Crystal; Symmetry; System; Functional; Remark; Result; experiment
CdCuO2; R3m, no. 160; -; GGA-PBE; -; volume 14.2 Å^3/atom; -
Pb4SSeTe2; Pm, no. 6; 0.5 GPa; HSE; -; calculated E_gap 0.88 eV; -
rock-salt SnTe; Fm-3m; -; DFT-LDA; -; "v_L (polycrystal) 3.747 km s⁻¹; S-wave velocity of the polycrystalline material 2.243 km s⁻¹; θ_D from elastic constants 236.4 K"; longitudinal speed of sound = 3.23 km/s (298 K), transverse speed of sound = 1838 m/s, Debye temperature = 175 K (cubic NaCl, calorimetric, three-dimensional Debye fit, 50 K to room temperature)
α-cesium chloride; -; biaxially strained by -1.5% in the (001) plane; AM05; -; "E(ε) − E(0) 2.014 meV/atom; mean in-plane normal stress in the tension-positive convention -0.636 GPa"; -
AuCoAs; P-62m, no. 189; 5 GPa; r²SCAN; -; magnetization M 0.53 μB per atom; -
Hf2NbNiSi4; Pm, no. 6; -; GGA-PBEsol; -; volume 15.5 Å^3/atom; -
Sr2RuPbO6; P4/mmm, no. 123; -; DFT-LDA; doubtful: the run may have ended in a false, metastable or unconverged electronic or spin state; volume 13.4 Å^3/atom; -
WTi3C4; R-3m; -0.8% biaxial strain in the (10-10) plane; GGA-PBEsol; -; volume 9.9 Å^3/atom; -
ordered Cd0.8Hg0.2Te; Imm2, no. 44; +1.5% uniaxial strain parallel to [100]; r²SCAN; -; "a-axis lattice constant 4.714 Å; lattice parameter b 23.21 Å; c-axis lattice parameter 6.488 Å; ρ 6.029 g/cm³; average nearest-neighbor distance ⟨d_NN⟩ 2.842 Å; shortest Cd–X distance (X in the first shell) 2.840 Å"; -
4H-silicon carbide; P63mc, no. 186; +2% biaxial (0001) strain at constant perpendicular cell length; GGA-PBE; -; "softest optical mode frequency at q = 0 (negative if unstable) 190.5 cm⁻¹; average ε_∞ 7.238"; unstrained SiC (4H, P63mc): electronic permittivity = 6.78 (along c)
MnP-type chromium phosphide; Pnma, no. 62; biaxially strained by -4.5% in the (100) plane; r²SCAN; -; "DOS within ~0.2 eV of E_F 0.603 states/eV per atom; E(ε) − E(0) 65.89 meV/atom; mean in-plane normal stress in the tension-positive convention -20.57 GPa"; -
InGaSSe; P-6m2, no. 187; -; PBE+D3(BJ); -; volume 25.3 Å^3/atom; -
Pb2HfZrO6; P4/mmm, no. 123; -; GGA-PBE; -; volume 14.5 Å^3/atom; -
Zr2TiSnS8; P2/m; -0.75% uniaxial strain along [100]; DFT-LDA; -; "DOS within ~0.4 eV of E_F 0.151 states/eV per atom; E(ε) − E(0) 0.421 meV/atom; axial stress under uniaxial loading (tensile positive) -0.981 GPa"; -
Pd2Mn3O8; R-3m, no. 166; -; PBE+U; -; magnetization M 0.00 μB per atom; -
PbSnSSe; R3m, no. 160; -; SevenNet-l3i5 (machine-learned potential); -; ΔE_f -0.48 eV atom⁻¹; -